Computed values

Within PBE, ordered Sn0.1Si0.4Ge0.5 in Cm, no. 8 is found to have a lattice constant a of 13.41 Å, a lattice constant b of 4.045 Å and a lattice constant c of 9.914 Å.
Within PBE+D3(BJ), S-site As (site 1 of 2) in WSeS in P-6m2, no. 187 (1/12 substitution) is found to have a lattice constant a of 3.222 Å, a lattice constant c of 24.82 Å, a mean distance from the doped site to its 3 nearest neighbours of 2.537 Å and a change in volume per atom of 0.045 %.
Within PBE+D3(BJ), Pd5ScI2 in I4/mmm, no. 139 is found to have a lattice constant a of 4.046 Å, a lattice constant c of 19.52 Å, a density of 8.633 g/cm³, a mean distance to the nearest neighbour of 2.735 Å and a mean spacing of the layers of 9.761 Å.
Within r²SCAN, Si substituting for Sb in Nb6BiSb in Pm-3 (1 in 4) is found to have a lattice constant a of 5.296 Å, a mean distance from the doped site to its 12 nearest neighbours of 2.885 Å and a change in volume per atom of -1.093 %.
Ga4AlBi5 in Imm2 was studied in PBEsol, where its lattice constant a equals 4.489 Å, its lattice constant b equals 22.40 Å, its lattice constant c equals 6.327 Å, its density equals 7.053 g/cm³, its mean distance to the nearest neighbour equals 2.741 Å and its shortest distance between two atoms equals 2.740 Å.
Within PBE+D3(BJ), NbMoS2Se2 in P3m1, no. 156 is found to have a lattice constant a of 3.286 Å and a lattice constant c of 12.26 Å.
Se-site Cl (next to 1 Cd, 1 Mg and 4 Sn) in Sn2CdMgSe4 in Cmmm, no. 65 (25% Cl doping) was studied in PBE, where its lattice constant a equals 8.416 Å, its lattice constant b equals 12.15 Å, its lattice constant c equals 4.138 Å, its mean distance from the doped site to its 6 nearest neighbours equals 3.084 Å and its change in volume per atom equals 5.079 %.
Se-site As (site 1 of 3) in ordered MoSe1.5Te0.5 in Pmm2, no. 25 (16.7% As doping) was studied in PBE+D3(BJ), where its lattice constant a equals 3.349 Å, its lattice constant b equals 12.63 Å, its lattice constant c equals 5.791 Å, its mean distance from the doped site to its 3 nearest neighbours equals 2.539 Å and its change in volume per atom equals -2.308 %.
Within rev-vdW-DF2, Mo2S2TeSe in P3m1, no. 156 is found to have a lattice constant a of 3.290 Å and a lattice constant c of 25.72 Å.
Within PBE+D3(BJ), ordered GaTe0.5S0.5 in P-6m2, no. 187 is found to have a lattice constant a of 3.849 Å, a lattice constant c of 16.00 Å, a density of 4.838 g/cm³, a mean distance to the nearest neighbour of 2.472 Å and a mean distance from S to its 3 nearest neighbours of 2.421 Å.
Si4C in R3m, no. 160 was studied in r²SCAN, where its lattice constant a equals 3.529 Å, its lattice constant c equals 44.28 Å, its density equals 2.595 g/cm³, its mean distance to the nearest neighbour equals 2.093 Å and its shortest distance between two atoms equals 1.884 Å.
Within PBEsol, Al-site In in AlCuNi in I4mm, no. 107 (1/9 substitution) is found to have a lattice constant a of 2.945 Å, a lattice constant c of 8.288 Å, a mean distance from the doped site to its 14 nearest neighbours of 2.708 Å and a change in volume per atom of 2.268 %.
ordered InP0.5As0.5 in R3m, no. 160 (+3% biaxial epitaxial strain on (0001), i.e. {111} referred to the cubic parent cell) was studied in PBE, where its lattice constant a equals 4.412 Å and its lattice constant c equals 20.72 Å.
S-site As (next to 3 Zr) in PtZrS2Se2 in P3m1, no. 156 (1/8 substitution) was studied in r2SCAN+D3(BJ), where its lattice constant a equals 3.679 Å, its lattice constant c equals 10.96 Å, its mean distance from the doped site to its 3 nearest neighbours equals 2.668 Å and its change in volume per atom equals -2.466 %.
Within PBEsol, O-site F (site 2 of 3) in TiZrPb2O6 in I4mm, no. 107 (1/18 substitution) is found to have a lattice constant a of 5.701 Å, a lattice constant c of 8.281 Å, a mean distance from the doped site to its 2 nearest neighbours of 2.224 Å and a change in volume per atom of 0.930 %.
Nb-site Pb in NbVCN in P3m1, no. 156 (11.1% Pb doping) was studied in PBE, where its lattice constant a equals 2.972 Å, its lattice constant c equals 5.328 Å, its mean distance from the doped site to its 6 nearest neighbours equals 2.397 Å and its change in volume per atom equals 2.614 %.
Ga2InAs3 in P3m1, no. 156 was studied in PBEsol, where its lattice constant a equals 4.114 Å, its lattice constant c equals 10.11 Å, its density equals 5.369 g/cm³, its mean distance to the nearest neighbour equals 2.487 Å and its shortest distance between two atoms equals 2.457 Å.
Within r²SCAN, AlB2-type YB2 in P6/mmm, no. 191 is found to have a lattice constant a of 3.301 Å and a lattice constant c of 3.862 Å. In the lab, YB2 (P6/mmm) shows a = 3.298, c = 3.843 Å (hexagonal).
Within r²SCAN, Nb substituting for Hf (next to 6 C) in Hf4C3N in Pm-3m (1 in 16) is found to have a lattice constant a of 4.592 Å, a mean distance from the doped site to its 6 nearest neighbours of 2.273 Å and a change in volume per atom of -0.713 %.
MoTiGeSi3 in C2, no. 5 was studied in PBEsol, where its lattice constant a equals 4.709 Å, its lattice constant b equals 8.289 Å, its lattice constant c equals 4.882 Å, its density equals 5.974 g/cm³, its mean distance to the nearest neighbour equals 2.522 Å and its β of the conventional cell equals 118.7 °.
Within PBE, ordered Ge1.5Si1.5N4 in Pm, no. 6 is found to have a lattice constant a of 7.902 Å, a lattice constant b of 3.029 Å and a lattice constant c of 7.931 Å.
Within PBE, a 2D sheet of Sb2Se3 is found to have a lattice constant a of 4.037 Å, a lattice constant b of 10.60 Å and a height between the outermost atoms of 5.805 Å.
Within r²SCAN, TaNbC in P3m1 is found to have a lattice constant a of 3.123 Å and a lattice constant c of 4.965 Å.
Within rev-vdW-DF2, In substituting for Mo (site 2 of 2) in WMo3Te8 in P-6m2 (1 in 9) is found to have a lattice constant a of 3.569 Å, a mean distance from the doped site to its 6 nearest neighbours of 2.966 Å and a change in volume per atom of 1.949 %.